| crystal | symmetry | method | volume per atom [Å³/atom] |
|---|---|---|---|
| Hg2Zn3SSe4 | R3m, rhombohedral | r2SCAN | 24.7 |